Ni₃P, (001) film, ~10 Å thick, outermost Ni replaced by Pt / hybrid DFT (HSE06) / work function φ: 4.6 eV
HfVS₂Se₂ in #8, sheet, 2 ML / HSE06+D3(BJ) (remark: doubtful) / work function φ: 6.3 eV
Fr₂BiF₆, (10-11) film, around 8 Å in thickness, indices relative to the ordered structure's axes / DFT (PBEsol) / work function φ: 6.1 eV
La₂IrPd (110) surface in #225, thickness t = 5.0 Å / DFT (r2SCAN) / work function φ: 2.6 eV
TiSiNbGe3 in C2, (100) surface, 6.4 Å film / DFT (PBEsol) / work function φ: 4.3 eV
W₃Mo (100) surface in #129, thickness t = 9.4 Å / DFT (r2SCAN) / work function φ: 4.1 eV
Ir₂Ni, (001) film, approximately 12 Å thick, {110} in cubic notation / DFT-LDA / work function φ: 5.0 eV
AuBi₂As, (11-20) film, approximately 10 Å thick, indexed in the ordered unit cell, with Ni on the outermost Au sites / DFT-LDA / work function φ: 4.4 eV
WCrFeAl (110) surface in #216, thickness t = 4.1 Å / PBEsol+SOC / work function φ: 4.8 eV
TaMn2S6, sheet / HSEsol (remark: doubtful: this k-mesh is coarse for a metal) / work function φ: 5.1 eV
CV2 in Pbcn, (110) surface, 3.5 Å film / DFT-LDA / work function φ: 3.9 eV
HfTaSe2Te2 in Cm, sheet, 3 layers / r2SCAN+D3(BJ) (remark: doubtful) / work function φ: 4.5 eV
Mg₃Y₃Cu₂Ga (101̄0) surface in #189, thickness t = 6.4 Å / DFT (PBEsol) / work function φ: 3.1 eV
MgTi₄N₅ (001) surface in #71, thickness t = 22.4 Å / DFT (r2SCAN) / work function φ: 3.2 eV
BaSrIn in F-43m, (110) surface, 11.5 Å film / hybrid DFT (HSE06) / work function φ: 2.7 eV
TaWO4 in Cm, sheet, 2 layers / v2-sregTM / work function φ: 7.3 eV
La₄Pd₂Sn₅ (110) surface in #12, thickness t = 12.9 Å / hybrid DFT (HSE06) / work function φ: 3.9 eV
Sc₃Hf₂NbN₆ (010) surface in #12, thickness t = 4.7 Å / DFT (r2SCAN) / work function φ: 2.9 eV
PtAg2 in P-3m1, (10-11) surface, 6.9 Å film / DFT (PBEsol) / work function φ: 4.8 eV
Y₂NBi, (100) film, approximately 11 Å thick, indexed in the ordered unit cell, with Al on the outermost Y sites / DFT (PBEsol) / work function φ: 3.8 eV
Fe₂Co (112̄0) surface in #187, thickness t = 4.9 Å / hybrid DFT (HSE06) (remark: doubtful) / work function φ: 4.1 eV
Ba₃Al₂GeSi, (100) film, around 11 Å in thickness, indices relative to the ordered structure's axes / BEEF-vdW / work function φ: 3.2 eV
Co₂Ni (100) surface in #139, thickness t = 3.7 Å / DFT (r2SCAN) / work function φ: 4.3 eV
MgTi₅N₆ (010) surface in #12, thickness t = 4.5 Å / DFT (PBEsol) / work function φ: 3.6 eV
In₇GaSe₈, neutral In vacancy (site 1 of 3) in a sheet, 32-atom supercell / r2SCAN+D3(BJ)-ATM (remark: doubtful) / work function φ: 5.4 eV
Mg₅Ag₄Zn (101) surface in #123, thickness t = 9.8 Å / r2SCAN+rVV10 / work function φ: 3.8 eV
Hf₂PtSi₂ (100) surface in #127, thickness t = 12.6 Å / DFT (r2SCAN) / work function φ: 3.6 eV
Ag₂CuSbSe₄ (100) surface in #121, thickness t = 14.3 Å / rev-vdW-DF2 / work function φ: 5.0 eV
EuCoGe₃ (100) surface in #107, thickness t = 6.4 Å / hybrid DFT (HSE06) / work function φ: 4.0 eV
YCu₂Zn (100) surface in #62, thickness t = 10.2 Å / MVS / work function φ: 4.1 eV
Ta₃AsP₂ (112̄0) surface in #187, thickness t = 8.3 Å / DFT (PBEsol) / work function φ: 4.3 eV
AuInSn₂ (112̄0) surface in #160, thickness t = 8.7 Å / rMS-RPBEl / work function φ: 4.0 eV